Calculated properties

| crystal | space group | theory | B0 [GPa] |
|---|---|---|---|
| YIrFeB2 | I-4m2, No. 119 | MACE-MPA-0 (machine-learned potential) | 115 |